Calculated properties

[PBEsol] Ag₃CuAl₂ (P3m1): density of states N(E) averaged over approximately E_F ± 0.4 eV = 0.298 states/eV per atom
[PBEsol] Mg₂Pd₈Zn (P4/mmm), Pd-site Pt (site 1 of 3), 1/32 substitution: density of states N(E) averaged over approximately E_F ± 0.4 eV = 0.733 states/eV per atom
[PBEsol] Ti₃Ir₂Ga₃ (P6̄2m): density of states N(E) averaged over approximately E_F ± 0.4 eV = 0.518 states/eV per atom
[LDA] MgPd2Zn (I4/mmm), neutral Zn vacancy, 32-atom cell: density of states N(E) averaged over approximately E_F ± 0.4 eV = 0.253 states/eV per atom